Simulation summary

At the DFT (r2SCAN) level, AgScHfS4 [Imma] shows a first-neighbor distance r(Ag–S) of 2.49 Å, a first-neighbor distance r(Hf–S) of 2.53 Å and a first-neighbor distance r(Sc–S) of 2.58 Å.
According to DFT (r2SCAN), La3CuGeS7 [P63, hexagonal] has a first-neighbor distance r(Ge–S) of 2.19 Å, a first-neighbor distance r(Cu–S) of 2.25 Å and a first-neighbor distance r(La–S) of 2.88 Å.
According to r2SCAN+U, Fr2SrV4O12 [P4/mmm, tetragonal] has a first-neighbor distance r(V–O) of 1.64 Å, a first-neighbor distance r(Sr–O) of 2.64 Å and a first-neighbor distance r(Fr–O) of 3.24 Å.
At the DFT (r2SCAN) level, RbSc(SO4)2 [P-3m1, trigonal] shows a first-neighbor distance r(S–O) of 1.45 Å, a first-neighbor distance r(Sc–O) of 2.07 Å and a first-neighbor distance r(Rb–O) of 3.13 Å.
At the DFT (r2SCAN) level, rubidium hexatitanate (Rb2Ti6O13) [C2/m, monoclinic] shows a first-neighbor distance r(Ti–O) of 1.76 Å and a first-neighbor distance r(Rb–O) of 2.76 Å.
At the r2SCAN+U level, WMoO4 [Cmmm, orthorhombic] shows a first-neighbor distance r(W–O) of 1.91 Å and a first-neighbor distance r(Mo–O) of 2.11 Å.
According to r2SCAN+rVV10, Tl2MnHf2Se6 [C2/m] has a first-neighbor distance r(Hf–Se) of 2.67 Å, a first-neighbor distance r(Mn–Se) of 2.71 Å and a first-neighbor distance r(Tl–Se) of 3.23 Å.
According to DFT (r2SCAN), MnRh3Ga2 [P-3m1, trigonal] has a first-neighbor distance r(Rh–Ga) of 2.56 Å and a first-neighbor distance r(Mn–Rh) of 2.61 Å.
According to DFT (r2SCAN), zinc orthostannate (Zn2SnO4) [Cmmm, orthorhombic] has a first-neighbor distance r(Zn–O) of 1.90 Å and a first-neighbor distance r(Sn–O) of 2.00 Å.
At the DFT (r2SCAN) level, K4CaU3O12 [Im-3m] shows a first-neighbor distance r(U–O) of 1.95 Å, a first-neighbor distance r(Ca–O) of 2.35 Å and a first-neighbor distance r(K–O) of 3.04 Å.
At the r2SCAN+rVV10 level, Sr3Te2Se [P-3m1, trigonal] shows a first-neighbor distance r(Sr–Se) of 3.18 Å and a first-neighbor distance r(Sr–Te) of 3.31 Å.
According to DFT (r2SCAN), Mg4Rh7P6 [Im-3m, cubic] has a first-neighbor distance r(Rh–P) of 2.42 Å and a first-neighbor distance r(Mg–Rh) of 2.78 Å.
At the DFT (r2SCAN) level, Na2Mg(CO3)2 [R-3, rhombohedral] shows a first-neighbor distance r(C–O) of 1.29 Å, a first-neighbor distance r(Mg–O) of 2.07 Å and a first-neighbor distance r(Na–O) of 2.32 Å.
According to DFT (r2SCAN), barium iridate (BaIrO3) [C2/c, monoclinic] has a first-neighbor distance r(Ir–O) of 2.00 Å and a first-neighbor distance r(Ba–O) of 2.63 Å.
According to r2SCAN+rVV10, InGaSeS2 [Cmc21, orthorhombic] has a first-neighbor distance r(Ga–S) of 2.23 Å, a first-neighbor distance r(Ga–Se) of 2.42 Å and a first-neighbor distance r(In–S) of 2.56 Å.
At the DFT (r2SCAN) level, MgPt(BO3)2 [R-3, rhombohedral] shows a first-neighbor distance r(B–O) of 1.37 Å, a first-neighbor distance r(Pt–O) of 2.02 Å and a first-neighbor distance r(Mg–O) of 2.10 Å.
At the r2SCAN+U level, CaMgCoF6 [P-31c] shows a first-neighbor distance r(Mg–F) of 1.98 Å, a first-neighbor distance r(Co–F) of 2.04 Å and a first-neighbor distance r(Ca–F) of 2.28 Å.
At the r2SCAN+U level, NaFeZr2F11 [C2/m, monoclinic] shows a first-neighbor distance r(Zr–F) of 1.95 Å, a first-neighbor distance r(Fe–F) of 2.02 Å and a first-neighbor distance r(Na–F) of 2.20 Å.
According to DFT (r2SCAN), Na3MoO3N [Pmn21, orthorhombic] has a first-neighbor distance r(Mo–N) of 1.73 Å, a first-neighbor distance r(Mo–O) of 1.83 Å and a first-neighbor distance r(Na–O) of 2.28 Å.
According to r2SCAN+rVV10, Ca2CdAs2 [Cmc21, orthorhombic] has a first-neighbor distance r(Cd–As) of 2.65 Å and a first-neighbor distance r(Ca–As) of 2.92 Å.
According to DFT (r2SCAN), Ba3YB9O18 [P63/m] has a first-neighbor distance r(B–O) of 1.32 Å, a first-neighbor distance r(Y–O) of 2.27 Å and a first-neighbor distance r(Ba–O) of 2.72 Å.
At the DFT (r2SCAN) level, Tb4N2Se3 [C2/m, monoclinic] shows a first-neighbor distance r(Tb–N) of 2.16 Å and a first-neighbor distance r(Tb–Se) of 2.83 Å.
At the DFT (r2SCAN) level, Li2SO4·H2O [P21, monoclinic] shows a first-neighbor distance r(H–O) of 0.97 Å, a first-neighbor distance r(S–O) of 1.47 Å and a first-neighbor distance r(Li–O) of 1.91 Å.
At the DFT (r2SCAN) level, YbCuSb2 [P4/nmm, tetragonal] shows a first-neighbor distance r(Cu–Sb) of 2.62 Å, a distance between nearest antimony atoms of 3.06 Å and a first-neighbor distance r(Yb–Sb) of 3.19 Å.